DFT results

ordered Mg0.5Zn0.5Te in #115 was studied in r²SCAN+rVV10, where its rms displacement at 298 K (Mg, c) equals 0.130 Å, its rms displacement at 298 K (Mg, perpendicular to c) equals 0.135 Å, its rms displacement at 298 K (Zn, c) equals 0.137 Å, its rms displacement at 298 K (Zn, perpendicular to c) equals 0.133 Å, its rms displacement at 298 K (Te, c) equals 0.118 Å and its rms displacement at 298 K (Te, perpendicular to c) equals 0.119 Å.
Within r2SCAN, UCoGa5 in #123 is found to have a rms displacement at 298 K (U, c) of 0.061 Å, a rms displacement at 298 K (U, perpendicular to c) of 0.059 Å, a rms displacement at 298 K (Co, c) of 0.075 Å, a rms displacement at 298 K (Co, perpendicular to c) of 0.066 Å, a rms displacement at 298 K (Ga, c) of 0.083 Å and a rms displacement at 298 K (Ga, perpendicular to c) of 0.087 Å.
Within r²SCAN+rVV10, Y2SeS2 in #71 is found to have a rms displacement at 298 K (S, a) of 0.091 Å, a rms displacement at 298 K (S, b) of 0.078 Å and a rms displacement at 298 K (S, c) of 0.105 Å.
NaY(SO4)2 in #11 was studied in r2SCAN, where its rms displacement at 298 K (S, a) equals 0.086 Å, its rms displacement at 298 K (S, b) equals 0.087 Å, its rms displacement at 298 K (S, c) equals 0.088 Å, its rms displacement at 298 K (O, a) equals 0.114 Å, its rms displacement at 298 K (O, b) equals 0.119 Å and its rms displacement at 298 K (O, c) equals 0.115 Å.
BaBi3Fe3TiO12 in #146 was studied in r²SCAN+U, where its rms displacement at 298 K (Ba, c) equals 0.079 Å, its rms displacement at 298 K (Ba, perpendicular to c) equals 0.074 Å, its rms displacement at 298 K (Bi, c) equals 0.072 Å, its rms displacement at 298 K (Bi, perpendicular to c) equals 0.094 Å, its rms displacement at 298 K (Fe, c) equals 0.072 Å and its rms displacement at 298 K (Fe, perpendicular to c) equals 0.074 Å.
Within r2SCAN, NaAlMo2O8 in #15 is found to have a rms displacement at 298 K (Na, a) of 0.172 Å, a rms displacement at 298 K (Na, b) of 0.129 Å, a rms displacement at 298 K (Na, c) of 0.135 Å, a rms displacement at 298 K (Al, a) of 0.074 Å, a rms displacement at 298 K (Al, b) of 0.084 Å and a rms displacement at 298 K (Al, c) of 0.099 Å.
Cr2F5 in #15 was studied in r²SCAN+U, where its rms displacement at 298 K (Cr, a) equals 0.100 Å, its rms displacement at 298 K (Cr, b) equals 0.081 Å, its rms displacement at 298 K (Cr, c) equals 0.081 Å, its rms displacement at 298 K (F, a) equals 0.135 Å, its rms displacement at 298 K (F, b) equals 0.115 Å and its rms displacement at 298 K (F, c) equals 0.129 Å.
CaZnCoF6 in #163 was studied in r²SCAN+U, where its rms displacement at 298 K (Ca, c) equals 0.083 Å, its rms displacement at 298 K (Ca, perpendicular to c) equals 0.093 Å, its rms displacement at 298 K (Zn, c) equals 0.106 Å, its rms displacement at 298 K (Zn, perpendicular to c) equals 0.085 Å, its rms displacement at 298 K (Co, c) equals 0.106 Å and its rms displacement at 298 K (Co, perpendicular to c) equals 0.082 Å.
Within r²SCAN+U, Sr7Mn4O15 in #14 is found to have a rms displacement at 298 K (Sr, a) of 0.073 Å, a rms displacement at 298 K (Sr, b) of 0.082 Å, a rms displacement at 298 K (Sr, c) of 0.092 Å, a rms displacement at 298 K (Mn, a) of 0.059 Å, a rms displacement at 298 K (Mn, b) of 0.060 Å and a rms displacement at 298 K (Mn, c) of 0.058 Å.
Within r2SCAN, Y2PtSi3 in #191 is found to have a rms displacement at 298 K (Y, c) of 0.071 Å, a rms displacement at 298 K (Y, perpendicular to c) of 0.078 Å, a rms displacement at 298 K (Pt, c) of 0.086 Å, a rms displacement at 298 K (Pt, perpendicular to c) of 0.062 Å, a rms displacement at 298 K (Si, c) of 0.098 Å and a rms displacement at 298 K (Si, perpendicular to c) of 0.065 Å.
Within r2SCAN, Li4Y3BiSe8 in R-3m is found to have a rms displacement at 298 K (Li, c) of 0.191 Å, a rms displacement at 298 K (Li, perpendicular to c) of 0.220 Å, a rms displacement at 298 K (Y, c) of 0.111 Å, a rms displacement at 298 K (Y, perpendicular to c) of 0.091 Å, a rms displacement at 298 K (Bi, c) of 0.113 Å and a rms displacement at 298 K (Bi, perpendicular to c) of 0.097 Å.
Within r²SCAN+rVV10, AgInTeSe in #9 is found to have a rms displacement at 298 K (Ag, a) of 0.202 Å, a rms displacement at 298 K (Ag, b) of 0.200 Å, a rms displacement at 298 K (Ag, c) of 0.198 Å, a rms displacement at 298 K (In, a) of 0.145 Å, a rms displacement at 298 K (In, b) of 0.142 Å and a rms displacement at 298 K (In, c) of 0.141 Å.